Ti$_4$S$_5$O (C2, #5) by DFT-LDA (remark: doubtful: it includes the strain energy of another functional's geometry) → formation energy -1.8 eV per atom
HgGa2PbBr4 (C2/m) by HSE06 hybrid DFT → formation energy -0.7 eV per atom
AgSn$_2$Bi$_3$ (Cc, #9) by PET-OMat-S (machine-learned potential) → formation energy 0.2 eV per atom
Ga$_5$PN$_3$Sb (Imm2, #44) by GGA-PBEsol → formation energy -0.2 eV per atom
Ni$_2$Ru$_3$ (R$\bar{3}$m, #166) by MACE-MPA-0 (machine-learned potential) → formation energy 0.2 eV per atom
Sr$_2$PdAgN (P4/mmm, #123) by r2SCAN meta-GGA → formation energy -0.5 eV per atom
KAuSe$_2$ (P4/mbm, #127) by GGA-PBEsol → formation energy -0.6 eV per atom
TiRuAl$_2$ (F$\bar{4}$3m, #216) by vdW-DF3-opt1 → formation energy -0.6 eV per atom
NaClF$_2$ (P6$_3$/mmc, #194) by TM → formation energy -1.7 eV per atom
Cs$_2$Al$_2$Sb$_2$S (C2/m, #12) by RPA@r²SCAN → formation energy -0.9 eV per atom
L21 VNi$_2$Al by r2SCAN meta-GGA → formation energy -0.4 eV per atom
BaAu3Ag2 (P6/mmm) by GGA-PBEsol → formation energy -0.3 eV per atom
LiGaSe$_2$ (P3m1, #156) by rev-vdW-DF2 → formation energy -0.8 eV per atom
Sc$_4$SnC$_2$Sb (P$\bar{6}$m2, #187) by r²SCAN+D3(BJ)-ATM+SOC (remark: doubtful: it includes the strain energy of another functional's geometry) → formation energy -0.9 eV per atom
Y$_2$Al (I4/mcm, #140) by optB86b-vdW (remark: doubtful: it includes the strain energy of another functional's geometry) → formation energy -0.2 eV per atom
Sn3Pb6Si (R3m) by r²SCAN+rVV10 → formation energy 0.2 eV per atom
TiFe$_2$Cr (P4/mmm, #123) by rSCAN (remark: doubtful: it includes the strain energy of another functional's geometry) → formation energy 0.1 eV per atom
CsKS (R-3m) by RPA@r²SCAN (remark: doubtful: it includes the strain energy of another functional's geometry) → formation energy -1.3 eV per atom
ZnCd3Te4 (Pmm2) by PET-MAD-S 1.6 (machine-learned potential) → formation energy -0.6 eV per atom
LaScAuSi2 (I-4m2) by GGA-PBEsol → formation energy -0.8 eV per atom
Zn3S2Te (P63mc) by PBEsol+D3(BJ) → formation energy -0.5 eV per atom
ordered Mg$_{0.2}$Cd$_{0.8}$Se (I$\bar{4}$, #82) by GGA-PBEsol → formation energy -0.7 eV per atom
TaRuAl (P$\bar{6}$2m, #189) by SevenNet-0 (machine-learned potential) → formation energy -0.5 eV per atom
InGa2Al3As4Sb2 (Cm) by MACE-MPA-0 (machine-learned potential) → formation energy -0.3 eV per atom
SnTi$_2$S$_6$ (C2/m, #12) by revTPSS (remark: doubtful: it includes the strain energy of another functional's geometry) → formation energy -1.0 eV per atom
Hf$_2$PtTe$_6$ (P$\bar{3}$m1, #164) by DFT-LDA (remark: doubtful: it includes the strain energy of another functional's geometry) → formation energy -0.6 eV per atom
Pt$_3$S$_2$Se$_2$Te$_2$ (P3m1, #156) by DFT-LDA (remark: doubtful: it relaxed to a cell whose proportions differ from the given one's by over 8%) → formation energy -0.4 eV per atom
Hf$_2$TiC$_2$ (R$\bar{3}$m, #166) by GGA-PBEsol → formation energy -0.8 eV per atom
BaMoSbO$_6$ (P312, #149) by GGA-PBEsol → formation energy -2.1 eV per atom
InGa2AlAs4 (P3m1) by HSE06 hybrid DFT → formation energy -0.4 eV per atom
Zr$_3$Sc$_3$Ru$_2$Pd$_4$ (I4/mmm, #139) by MACE-MPA-0 (machine-learned potential) → formation energy -0.7 eV per atom
ordered Cd$_{0.4}$Mg$_{0.4}$Zn$_{0.2}$Se (R3m, #160) by GGA-PBEsol → formation energy -0.8 eV per atom